At the r2SCAN level, beta-Pb3V2O8 shows an electron Fröhlich coupling constant of 6.18 and an average LO phonon energy of 34 meV.

At the r2SCAN level, KScMo2O8 (P-3m1, no. 164) shows an electron Fröhlich coupling constant of 3.70, an electron-polaron binding energy Eb of 239 meV, an electron polaron effective mass of 3.6 mₑ and an average LO phonon energy of 61 meV.

According to r2SCAN, KNO2 (Cm, no. 8) has an electron Fröhlich coupling constant of 15.1, a Fröhlich polaron coupling constant for holes of 12.7 and an average LO phonon energy of 32 meV.

According to r2SCAN+rVV10 and r2SCAN, Ca2ZnSb2 (Cmc21, no. 36) has an electron Fröhlich coupling constant of 0.560, an electron-polaron binding energy Eb of 13 meV, an electron polaron effective mass of 0.33 mₑ, a Fröhlich polaron coupling constant for holes of 0.539, an E_bind of the hole polaron of 13 meV and a hole polaron effective mass of 0.35 mₑ.

According to r2SCAN, CaSc2O4 (Fd-3m, no. 227) has an electron Fröhlich coupling constant of 2.59, an electron-polaron binding energy Eb of 208 meV, an electron polaron effective mass of 1.6 mₑ, a Fröhlich polaron coupling constant for holes of 3.82, an E_bind of the hole polaron of 312 meV and a hole polaron effective mass of 4.7 mₑ.

At the r2SCAN level, MgIn2GeO6 (R3, no. 146) shows an electron Fröhlich coupling constant of 1.17, an electron-polaron binding energy Eb of 89 meV, an electron polaron effective mass of 0.33 mₑ and an average LO phonon energy of 75 meV.

At the r2SCAN level, CsBF4 (Pnma, no. 62) shows an electron Fröhlich coupling constant of 6.37 and an average LO phonon energy of 24 meV.

At the r2SCAN level, YPdF5 (P-1, no. 2) shows an electron Fröhlich coupling constant of 8.92 and an average LO phonon energy of 41 meV.